Calculated properties

crystal & system & functional & remark & result \\
\hline
amorphous InGaZnO_x (In/Ga/Zn molar ratio 1/3/2) & O atom (of a hydroxyl; neighbours Zn at 2.07 Å (which has 4 O), In at 2.12 Å (5 O); H at 0.974 Å; 0.97 Å from the defect) at interstitial H (charge +1; as a hydroxyl; nearest metals Zn at 2.4 Å, Zn at 2.5 Å, In at 2.6 Å, Ga at 2.6 Å and In at 2.7 Å) & r2SCAN & such values missed their lab check; a learned potential made the glass & ¹⁷O quadrupole coupling C_Q (eQV_zz/h) -5.55 MHz; quadrupolar asymmetry 0.32 \\
amorphous In-Ga-Zn oxide (In:Ga:Zn = 2:1:1) & O atom (of a hydroxyl; neighbours Ga at 1.95 Å (which has 4 O), Zn at 2.08 Å (4 O), Zn at 2.10 Å (5 O); H at 0.992 Å; 0.99 Å from the defect) at interstitial H (charge -1; as a hydroxyl; nearest metals Ga at 2.3 Å, Ga at 2.4 Å, Zn at 2.6 Å, Zn at 2.6 Å and Zn at 2.6 Å) & r2SCAN & such values missed their lab check; a learned potential made the glass; it may ionize in a larger cell; metals trap two of the electrons, and in HSE06 such forms are almost never as stable as charge +1 & ¹⁷O quadrupole coupling C_Q (eQV_zz/h) -4.32 MHz; quadrupolar asymmetry 0.49 \\
amorphous InGaZnO_x (In/Ga/Zn molar ratio 5/1/6) & O atom (neighbours In at 2.09 Å (which has 4 O), In at 2.31 Å (4 O), In at 2.31 Å (6 O), In at 2.43 Å (6 O); 2.53 Å from the defect) at an O vacancy holding one H (charge +1; as H on metal; the missing O was bonded to 2 In and 2 Zn; nearest metals Zn at 1.9 Å, In at 2.0 Å, In at 2.2 Å, Zn at 2.4 Å and Zn at 3.0 Å) & r2SCAN & such values missed their lab check; a learned potential made the glass; the sign means little, as η is near 1 & ¹⁷O quadrupole coupling C_Q (eQV_zz/h) 2.30 MHz; quadrupolar asymmetry 0.91 \\
amorphous InGaZnO_x (In/Ga/Zn molar ratio 1/1/2) & O atom (bonded to 1 In, 1 Ga and 1 Zn; 3.62 Å from the defect) at an O vacancy holding one H (charge -1; as H on metal; the missing O was bonded to 2 Ga and 1 Zn; nearest metals In at 1.8 Å, Zn at 2.1 Å, Ga at 2.7 Å, In at 3.0 Å and Ga at 3.1 Å) & LAK on r2SCAN geometries & such values missed their lab check; a learned potential made the glass; it may ionize in a larger cell; metals trap two of the electrons, and in HSE06 such forms are almost never as stable as charge +1 & ¹⁷O quadrupole coupling C_Q (eQV_zz/h) 4.37 MHz \\
amorphous InGaZnO_x (In/Ga/Zn molar ratio 3/1/2) & O atom (bonded to 1 In and 3 Zn; 2.60 Å from the defect) at an O vacancy (charge +2; the missing O was bonded to 2 In and 2 Zn; nearest metals Zn at 1.9 Å, In at 2.2 Å, In at 2.3 Å, Zn at 2.5 Å and In at 3.6 Å) & LAK on r2SCAN geometries & such values missed their lab check; a learned potential made the glass & ¹⁷O quadrupole coupling C_Q (eQV_zz/h) -1.79 MHz \\
low-density amorphous InGaZnO$_{4}$ (4.75 g/cm³) & O atom (bonded to 1 Ga and 2 Zn at 1.83 to 2.04 Å), defect-free, quenched sample 7 & LAK on r2SCAN geometries & such values missed their lab check; a learned potential made the glass & ¹⁷O quadrupole coupling C_Q (eQV_zz/h) 4.22 MHz \\
amorphous In-Ga oxide (In:Ga = 3:1) & O atom (bonded to 3 In at 2.08 to 2.21 Å), defect-free, quenched sample 2 & LAK on r2SCAN geometries & such values missed their lab check; a learned potential made the glass & ¹⁷O quadrupole coupling C_Q (eQV_zz/h) 4.63 MHz \\
amorphous indium zinc oxide with an atomic In:Zn ratio of 5:1 & O atom (bonded to 3 In; 3.40 Å from the defect) at an O vacancy holding one H (charge +1; as H on metal; the missing O was bonded to 3 In and 1 Zn; nearest metals In at 2.0 Å, Zn at 2.5 Å, In at 2.6 Å, In at 2.8 Å and In at 3.0 Å) & r2SCAN & such values missed their lab check; a learned potential made the glass & ¹⁷O quadrupole coupling C_Q (eQV_zz/h) 6.11 MHz; quadrupolar asymmetry 0.61 \\
amorphous InGaZnO_x (In/Ga/Zn molar ratio 10/1/1) & O atom (bonded to 2 In and 2 Zn; 3.10 Å from the defect) at interstitial H (charge +1; as a hydroxyl; nearest metals Zn at 2.4 Å, In at 2.6 Å, Ga at 2.6 Å, In at 2.7 Å and In at 2.8 Å) & r2SCAN & such values missed their lab check; a learned potential made the glass & ¹⁷O quadrupole coupling C_Q (eQV_zz/h) 2.93 MHz; quadrupolar asymmetry 0.39 \\
amorphous InGaZnO_x (In/Ga/Zn molar ratio 4/2/3) & O atom (bonded to 3 In and 1 Zn; 3.35 Å from the defect) at an O vacancy holding one H (charge +1; as H on metal; the missing O was bonded to 1 In, 1 Ga and 2 Zn; nearest metals Zn at 1.8 Å, Zn at 2.1 Å, In at 2.5 Å, Ga at 2.9 Å and Zn at 3.4 Å) & HSE06 on r2SCAN geometries & such values missed their lab check; a learned potential made the glass; the sign means little, as η is near 1 & ¹⁷O quadrupole coupling C_Q (eQV_zz/h) -2.32 MHz \\
amorphous In-Ga-Zn oxide (In:Ga:Zn = 2:2:1) & O atom (bonded to 1 In, 2 Ga and 1 Zn; 2.84 Å from the defect) at interstitial H (charge +1; as a hydroxyl; nearest metals Zn at 2.4 Å, In at 2.4 Å, Zn at 2.6 Å, Ga at 2.7 Å and Zn at 2.9 Å) & r2SCAN & such values missed their lab check; a learned potential made the glass & ¹⁷O quadrupole coupling C_Q (eQV_zz/h) 2.79 MHz; quadrupolar asymmetry 0.36 \\
a-Ga$_{2}$O$_{3}$ & O atom (bonded to 3 Ga; 3.54 Å from the defect) at interstitial H (charge -1; as H on metal; nearest metals Ga at 1.6 Å, Ga at 1.7 Å, Ga at 2.5 Å, Ga at 2.6 Å and Ga at 3.2 Å) & HSE06 on r2SCAN geometries & such values missed their lab check; a learned potential made the glass; usually not the lowest form at this charge & ¹⁷O quadrupole coupling C_Q (eQV_zz/h) 5.43 MHz \\
amorphous indium zinc oxide with an atomic In:Zn ratio of 1:3 & O atom (bonded to 1 In and 3 Zn; 3.01 Å from the defect) at an O vacancy holding one H (charge +1; as H on metal; the missing O was bonded to 1 In and 3 Zn; nearest metals Zn at 1.7 Å, In at 2.1 Å, Zn at 2.2 Å, Zn at 2.5 Å and Zn at 3.1 Å) & r2SCAN & such values missed their lab check; a learned potential made the glass & ¹⁷O quadrupole coupling C_Q (eQV_zz/h) -1.90 MHz; quadrupolar asymmetry 0.63 \\
amorphous InGaZnO_x (In/Ga/Zn molar ratio 1/3/6) & O atom (bonded to 2 Ga and 1 Zn at 1.80 to 2.01 Å), defect-free, quenched sample 3 & r2SCAN with semicore states & such values missed their lab check; a learned potential made the glass; the sign means little, as η is near 1 & ¹⁷O quadrupole coupling C_Q (eQV_zz/h) 5.53 MHz \\
amorphous gallium zinc oxide with an atomic Ga:Zn ratio of 2:1 & O atom (bonded to 1 Ga and 2 Zn; 3.28 Å from the defect) at an O vacancy (charge +2; the missing O was bonded to 3 Ga; nearest metals Ga at 2.2 Å, Ga at 2.2 Å, Ga at 2.8 Å, Ga at 3.3 Å and Zn at 3.4 Å) & HSE06 on r2SCAN geometries & such values missed their lab check; a learned potential made the glass; includes a lasting rearrangement of the glass & ¹⁷O quadrupole coupling C_Q (eQV_zz/h) -4.35 MHz \\
amorphous indium zinc oxide with an atomic In:Zn ratio of 1:2 & O atom (bonded to 2 In and 2 Zn at 1.98 to 2.18 Å), defect-free, quenched sample 2 & r2SCAN with semicore states & such values missed their lab check; a learned potential made the glass & ¹⁷O quadrupole coupling C_Q (eQV_zz/h) 3.07 MHz \\
amorphous In-Ga oxide (In:Ga = 1:1) & O atom (bonded to 1 In and 2 Ga; 2.96 Å from the defect) at interstitial H (charge -1; as H on metal; nearest metals In at 1.8 Å, Ga at 2.7 Å, In at 2.8 Å, Ga at 2.9 Å and Ga at 3.1 Å) & HSE06 on r2SCAN geometries & such values missed their lab check; a learned potential made the glass; usually not the lowest form at this charge & ¹⁷O quadrupole coupling C_Q (eQV_zz/h) 4.88 MHz \\
amorphous InGaZnO_x (In/Ga/Zn molar ratio 3/1/1) & O atom (bonded to 1 Ga and 2 Zn; 3.68 Å from the defect) at interstitial H (charge -1; as H on metal; nearest metals Ga at 1.7 Å, In at 1.8 Å, Zn at 2.7 Å, In at 3.2 Å and In at 3.3 Å) & LAK on r2SCAN geometries & such values missed their lab check; a learned potential made the glass; usually not the lowest form at this charge; the sign means little, as η is near 1 & ¹⁷O quadrupole coupling C_Q (eQV_zz/h) 4.46 MHz \\
amorphous InGaZnO_x (In/Ga/Zn molar ratio 4/1/1) & O atom (bonded to 2 In and 1 Ga; 1.84 Å from the defect) at an O vacancy holding two H (charge +2; as one H on metal and a hydroxyl; the missing O was bonded to 3 In and 1 Ga; nearest metals In at 2.2 Å, In at 2.2 Å, In at 2.3 Å, Ga at 2.4 Å and In at 3.1 Å) & r2SCAN & such values missed their lab check; a learned potential made the glass & ¹⁷O quadrupole coupling C_Q (eQV_zz/h) 3.93 MHz; quadrupolar asymmetry 0.63 \\
amorphous InGaZnO_x (In/Ga/Zn molar ratio 1/2/1) & O atom (bonded to 3 In and 1 Ga; 3.89 Å from the defect) at an O vacancy holding one H (charge -1; as H on metal; the missing O was bonded to 3 In and 1 Ga; nearest metals Ga at 2.3 Å, In at 2.3 Å, In at 2.4 Å, In at 2.5 Å and Zn at 3.1 Å) & LAK on r2SCAN geometries & such values missed their lab check; a learned potential made the glass; it may ionize in a larger cell; metals trap two of the electrons, and in HSE06 such forms are almost never as stable as charge +1; includes a lasting rearrangement of the glass & ¹⁷O quadrupole coupling C_Q (eQV_zz/h) 2.66 MHz \\
amorphous indium gallium oxide with an atomic In:Ga ratio of 2:1 & O atom (bonded to 1 In and 2 Ga at 1.84 to 2.13 Å), defect-free, quenched sample 2 & r2SCAN with semicore states & such values missed their lab check; a learned potential made the glass & ¹⁷O quadrupole coupling C_Q (eQV_zz/h) 5.48 MHz \\
a-In$_{2}$O$_{3}$ & O atom (bonded to 3 In; 3.13 Å from the defect) at interstitial H (charge -1; as a hydroxyl; nearest metals In at 2.9 Å, In at 2.9 Å, In at 2.9 Å, In at 3.0 Å and In at 3.0 Å) & LAK on r2SCAN geometries & such values missed their lab check; a learned potential made the glass; it may ionize in a larger cell; metals trap two of the electrons, and in HSE06 such forms are almost never as stable as charge +1; includes a lasting rearrangement of the glass & ¹⁷O quadrupole coupling C_Q (eQV_zz/h) 5.02 MHz \\
amorphous In-Zn oxide (In:Zn = 1:1) & O atom (bonded to 2 In and 1 Zn; 2.50 Å from the defect) at an O vacancy holding one H (charge -1; as H on metal; the missing O was bonded to 4 In; nearest metals In at 1.9 Å, In at 2.1 Å, In at 2.3 Å, In at 2.6 Å and Zn at 3.1 Å) & r2SCAN & such values missed their lab check; a learned potential made the glass; it may ionize in a larger cell; metals trap two of the electrons, and in HSE06 such forms are almost never as stable as charge +1 & ¹⁷O quadrupole coupling C_Q (eQV_zz/h) 5.07 MHz; quadrupolar asymmetry 0.32 \\
amorphous indium gallium oxide with an atomic In:Ga ratio of 1:2 & O atom (bonded to 4 Ga; 2.42 Å from the defect) at interstitial H (charge -1; as H on metal; nearest metals Ga at 1.5 Å, Ga at 2.1 Å, In at 2.8 Å, Ga at 2.8 Å and In at 2.9 Å) & HSE06 on r2SCAN geometries & such values missed their lab check; a learned potential made the glass; usually not the lowest form at this charge & ¹⁷O quadrupole coupling C_Q (eQV_zz/h) 2.06 MHz \\